First-principles data

GGA-PBEsol run on (110) RuIrCuAl surface in P4mm, no. 99, film thickness 10.1 Å finished: density of states within about 0.2 eV of the Fermi level = 0.815 states/eV per atom
r²SCAN+rVV10 run on (100) La2AuCu surface in Pmn21, no. 31, film thickness 9.3 Å (remark: doubtful) finished: density of states within about 0.2 eV of the Fermi level = 0.962 states/eV per atom
HSE12 run on Ru2PtNiAl4 in P4/mmm, (110) surface, 10.6 Å film (remark: doubtful) finished: density of states within about 0.2 eV of the Fermi level = 0.255 states/eV per atom
GGA-PBEsol run on (001) CoGa2 surface in Cmcm, no. 63, film thickness 12.1 Å finished: density of states within about 0.2 eV of the Fermi level = 0.564 states/eV per atom
r²SCAN+SOC run on Ir5Pt in P4/mmm, (110) surface, 5.8 Å film finished: density of states within about 0.2 eV of the Fermi level = 1.254 states/eV per atom
HSE run on Nb2Co in I4/mcm, (101) surface, 3.8 Å film finished: density of states within about 0.2 eV of the Fermi level = 0.830 states/eV per atom
HISS run on (001) AuSn4Sb surface in C2/c, no. 15, film thickness 5.9 Å finished: density of states within about 0.2 eV of the Fermi level = 0.296 states/eV per atom
HISS+SOC run on TaSn2PtSe8 in Pm, sheet, 2 layers finished: density of states within about 0.2 eV of the Fermi level = 0.168 states/eV per atom